Simulation summary

According to r²SCAN, amorphous In2O3 (defect-free) (remark: such values missed their lab check, which had only other elements; a learned potential made the glass) has a site- and sample-averaged magnitude of the quadrupolar coupling C_Q for ¹¹⁵In (4 quenched samples) of 196 MHz, a minimum over 4 quenched structures of the average absolute quadrupolar coupling C_Q for ¹¹⁵In of 190 MHz, a ¹¹⁵In NMR quadrupolar coupling C_Q (mean absolute value, maximum over 4 melt-quench models) of 199 MHz and a scatter (1σ) of the mean size of the quadrupole coupling C_Q of ¹¹⁵In (over 4 quenched samples) of 4 MHz.

At the r²SCAN level, the 30 In atoms in In-Ga-Zn oxide (amorphous, 5:1:6 metal atomic ratio) (defect-free, quenched sample 2) (remark: such values missed their lab check, which had only other elements; a learned potential made the glass) shows an average magnitude of the ¹¹⁵In quadrupole coupling constant C_Q over all In atoms of 186 MHz, a mean indium-115 quadrupolar coupling magnitude C_Q for the 14 atoms with 5 oxygen nearest neighbours of 214 MHz and a mean indium-115 quadrupolar coupling magnitude C_Q for the 13 atoms with 6 oxygen nearest neighbours of 158 MHz.

According to HSE06 on r2SCAN geometries, the 24 In atoms in amorphous InGaZnO4 (cooled at 3 K/ps) (defect-free, quenched sample 2) (remark: such values missed their lab check, which had only other elements; a learned potential made the glass) has an average magnitude of the ¹¹⁵In quadrupole coupling constant C_Q over all In atoms of 225 MHz, a mean indium-115 quadrupolar coupling magnitude C_Q for the 10 atoms with 5 oxygen nearest neighbours of 220 MHz and a mean indium-115 quadrupolar coupling magnitude C_Q for the 11 atoms with 6 oxygen nearest neighbours of 208 MHz.

According to HSE06 on r2SCAN geometries, In-Ga-Zn oxide (amorphous, 1:3:6 metal atomic ratio) (defect-free) (remark: such values missed their lab check, which had only other elements; a learned potential made the glass) has a site- and sample-averaged magnitude of the quadrupolar coupling C_Q for ¹¹⁵In (4 quenched samples) of 230 MHz, a minimum over 4 quenched structures of the average absolute quadrupolar coupling C_Q for ¹¹⁵In of 193 MHz, a ¹¹⁵In NMR quadrupolar coupling C_Q (mean absolute value, maximum over 4 melt-quench models) of 278 MHz and a scatter (1σ) of the mean size of the quadrupole coupling C_Q of ¹¹⁵In (over 4 quenched samples) of 41 MHz.

According to HSE06 on r2SCAN geometries, amorphous In-Ga-Zn oxide (In:Ga:Zn = 4:1:1) (defect-free) (remark: such values missed their lab check, which had only other elements; a learned potential made the glass) has a site- and sample-averaged magnitude of the quadrupolar coupling C_Q for ¹¹⁵In (4 quenched samples) of 209 MHz, a minimum over 4 quenched structures of the average absolute quadrupolar coupling C_Q for ¹¹⁵In of 205 MHz, a ¹¹⁵In NMR quadrupolar coupling C_Q (mean absolute value, maximum over 4 melt-quench models) of 219 MHz and a scatter (1σ) of the mean size of the quadrupole coupling C_Q of ¹¹⁵In (over 4 quenched samples) of 7 MHz.

At the r²SCAN level, In-Ga-Zn oxide (amorphous, 1:2:1 metal atomic ratio) (defect-free) (remark: such values missed their lab check, which had only other elements; a learned potential made the glass) shows a site- and sample-averaged magnitude of the quadrupolar coupling C_Q for ¹¹⁵In (4 quenched samples) of 207 MHz, a minimum over 4 quenched structures of the average absolute quadrupolar coupling C_Q for ¹¹⁵In of 195 MHz, a ¹¹⁵In NMR quadrupolar coupling C_Q (mean absolute value, maximum over 4 melt-quench models) of 221 MHz and a scatter (1σ) of the mean size of the quadrupole coupling C_Q of ¹¹⁵In (over 4 quenched samples) of 14 MHz.

According to HSE06 on r2SCAN geometries, the 32 In atoms in In-Ga-Zn oxide (amorphous, 4:2:3 metal atomic ratio) (defect-free, quenched sample 6) (remark: such values missed their lab check, which had only other elements; a learned potential made the glass) has an average magnitude of the ¹¹⁵In quadrupole coupling constant C_Q over all In atoms of 192 MHz, a mean indium-115 quadrupolar coupling magnitude C_Q for the 3 atoms with 4 oxygen nearest neighbours of 158 MHz, a mean indium-115 quadrupolar coupling magnitude C_Q for the 19 atoms with 5 oxygen nearest neighbours of 207 MHz and a mean indium-115 quadrupolar coupling magnitude C_Q for the 10 atoms with 6 oxygen nearest neighbours of 173 MHz.

According to r2SCAN with semicore states, the 36 In atoms in In-Ga-Zn oxide (amorphous, 2:1:1 metal atomic ratio) (defect-free, quenched sample 2) (remark: such values missed their lab check, which had only other elements; a learned potential made the glass) has an average magnitude of the ¹¹⁵In quadrupole coupling constant C_Q over all In atoms of 210 MHz, a mean indium-115 quadrupolar coupling magnitude C_Q for the 16 atoms with 5 oxygen nearest neighbours of 223 MHz and a mean indium-115 quadrupolar coupling magnitude C_Q for the 18 atoms with 6 oxygen nearest neighbours of 196 MHz.

At the r²SCAN level, the 40 In atoms in amorphous In-Ga-Zn oxide (In:Ga:Zn = 5:1:3) (defect-free, quenched sample 1) (remark: such values missed their lab check, which had only other elements; a learned potential made the glass) shows an average magnitude of the ¹¹⁵In quadrupole coupling constant C_Q over all In atoms of 178 MHz, a mean indium-115 quadrupolar coupling magnitude C_Q for the 13 atoms with 5 oxygen nearest neighbours of 217 MHz and a mean indium-115 quadrupolar coupling magnitude C_Q for the 27 atoms with 6 oxygen nearest neighbours of 159 MHz.

At the HSE06 on r2SCAN geometries level, the 48 In atoms in non-crystalline In-Ga oxide of metal composition In:Ga = 2:1 (defect-free, quenched sample 2) (remark: such values missed their lab check, which had only other elements; a learned potential made the glass) shows an average magnitude of the ¹¹⁵In quadrupole coupling constant C_Q over all In atoms of 218 MHz, a mean indium-115 quadrupolar coupling magnitude C_Q for the 3 atoms with 4 oxygen nearest neighbours of 225 MHz, a mean indium-115 quadrupolar coupling magnitude C_Q for the 11 atoms with 5 oxygen nearest neighbours of 243 MHz, a mean indium-115 quadrupolar coupling magnitude C_Q for the 30 atoms with 6 oxygen nearest neighbours of 205 MHz and a mean indium-115 quadrupolar coupling magnitude C_Q for the 4 atoms with 7 oxygen nearest neighbours of 243 MHz.

According to r2SCAN with semicore states, the 54 In atoms in non-crystalline In-Ga oxide of metal composition In:Ga = 3:1 (defect-free, quenched sample 1) (remark: such values missed their lab check, which had only other elements; a learned potential made the glass) has an average magnitude of the ¹¹⁵In quadrupole coupling constant C_Q over all In atoms of 215 MHz, a mean indium-115 quadrupolar coupling magnitude C_Q for the 20 atoms with 5 oxygen nearest neighbours of 207 MHz and a mean indium-115 quadrupolar coupling magnitude C_Q for the 31 atoms with 6 oxygen nearest neighbours of 219 MHz.

At the r²SCAN level, the 36 In atoms in amorphous In-Zn oxide (In:Zn = 1:1) (defect-free, quenched sample 1) (remark: such values missed their lab check, which had only other elements; a learned potential made the glass) shows an average magnitude of the ¹¹⁵In quadrupole coupling constant C_Q over all In atoms of 204 MHz, a mean indium-115 quadrupolar coupling magnitude C_Q for the 16 atoms with 5 oxygen nearest neighbours of 230 MHz and a mean indium-115 quadrupolar coupling magnitude C_Q for the 18 atoms with 6 oxygen nearest neighbours of 161 MHz.

According to r2SCAN with semicore states, the 36 In atoms in In-Ga-Zn oxide (amorphous, 3:1:2 metal atomic ratio) (defect-free, quenched sample 4) (remark: such values missed their lab check, which had only other elements; a learned potential made the glass) has an average magnitude of the ¹¹⁵In quadrupole coupling constant C_Q over all In atoms of 240 MHz, a mean indium-115 quadrupolar coupling magnitude C_Q for the 16 atoms with 5 oxygen nearest neighbours of 266 MHz and a mean indium-115 quadrupolar coupling magnitude C_Q for the 19 atoms with 6 oxygen nearest neighbours of 210 MHz.

At the r2SCAN with semicore states level, the 42 In atoms in In-Ga-Zn oxide (amorphous, 3:1:1 metal atomic ratio) (defect-free, quenched sample 2) (remark: such values missed their lab check, which had only other elements; a learned potential made the glass) shows an average magnitude of the ¹¹⁵In quadrupole coupling constant C_Q over all In atoms of 224 MHz, a mean indium-115 quadrupolar coupling magnitude C_Q for the 15 atoms with 5 oxygen nearest neighbours of 245 MHz and a mean indium-115 quadrupolar coupling magnitude C_Q for the 25 atoms with 6 oxygen nearest neighbours of 214 MHz.

According to HSE06 on r2SCAN geometries, the 12 In atoms in amorphous In-Ga-Zn oxide (In:Ga:Zn = 1:3:2) (defect-free, quenched sample 3) (remark: such values missed their lab check, which had only other elements; a learned potential made the glass) has an average magnitude of the ¹¹⁵In quadrupole coupling constant C_Q over all In atoms of 186 MHz, a mean indium-115 quadrupolar coupling magnitude C_Q for the 6 atoms with 5 oxygen nearest neighbours of 206 MHz and a mean indium-115 quadrupolar coupling magnitude C_Q for the 6 atoms with 6 oxygen nearest neighbours of 166 MHz.

According to HSE06 on r2SCAN geometries, the 60 In atoms in non-crystalline In-Zn oxide of metal composition In:Zn = 5:1 (defect-free, quenched sample 2) (remark: such values missed their lab check, which had only other elements; a learned potential made the glass) has an average magnitude of the ¹¹⁵In quadrupole coupling constant C_Q over all In atoms of 210 MHz, a mean indium-115 quadrupolar coupling magnitude C_Q for the 31 atoms with 5 oxygen nearest neighbours of 220 MHz and a mean indium-115 quadrupolar coupling magnitude C_Q for the 28 atoms with 6 oxygen nearest neighbours of 202 MHz.